LDA run on Fe2P-type Pd₂Ge, +1.8% shear strain between [0001] and [11-20] finished: average DOS within approximately ±0.2 eV of the Fermi level = 0.251 states/eV per atom
PET-OMat-S (machine-learned potential) run on BaSrH₃Br in C2/m, No. 12 finished: E_f = -1.0 eV atom⁻¹
HSE06 run on L21 ZrAu₂In (remark: without LO-TO splitting) finished: maximum zone-center phonon frequency (no LO-TO splitting) = 138 cm^-1
optPBE-vdW run on Ga₂SeTe₂ in R-3m, No. 166 finished: average DOS within approximately ±0.2 eV of the Fermi level = 0.442 states/eV per atom, G_VRH = 9.13 GPa, Young's modulus (Voigt–Reuss–Hill average) = 25.12 GPa, second-order elastic constant C11 = 63.86 GPa, second-order elastic constant C12 = 34.11 GPa, second-order elastic constant C13 = 25.42 GPa